First-principles data

Q: What does PBEsol give for lanthanum-site strontium (Sr_{La}) in LaPd₂In (P6₃/mmc, #194) (on 1 of 8 sublattice sites)?
A: The D(E) averaged from about 0.4 eV below to about 0.4 eV above EF is 0.520 states/eV per atom.

Q: What does WC give for a neutral interstitial oxygen atom (Oᵢ) in ZrTiH₄ (C2/m, #12) (24-atom host supercell)?
A: The D(E) averaged from about 0.4 eV below to about 0.4 eV above EF is 0.366 states/eV per atom.

Q: What does PBE give for a neutral nitrogen self-interstitial (Nᵢ) in HfZr₂N₃ (P-3m1, #164) (24-atom host supercell)?
A: The D(E) averaged from about 0.4 eV below to about 0.4 eV above EF is 0.258 states/eV per atom.

Q: What does r²SCAN give for nitrogen-site carbon (C_{N}) in CaN₂ (I4/mmm, #139) (on 1 of 16 sublattice sites)?
A: The D(E) averaged from about 0.4 eV below to about 0.4 eV above EF is 0.438 states/eV per atom.

Task: estimate the PBE result for a neutral vanadium vacancy (Vac_{V}) in VMoN₂ (P-3m1, #164) (36-atom host supercell).
Answer: D(E) averaged from about 0.4 eV below to about 0.4 eV above EF 0.443 states/eV per atom

Task: estimate the r²SCAN result for Ge2SbGaTe5 (P3m1).
Answer: D(E) averaged from about 0.4 eV below to about 0.4 eV above EF 0.300 states/eV per atom

Q: What does PBEsol give for nitrogen-site carbon (C_{N}) in GaAlNAs (P3m1, #156) (on 1 of 9 sublattice sites)?
A: The D(E) averaged from about 0.4 eV below to about 0.4 eV above EF is 0.115 states/eV per atom.

Task: estimate the rVV10 result for rock-salt ZrC.
Answer: D(E) averaged from about 0.4 eV below to about 0.4 eV above EF 0.157 states/eV per atom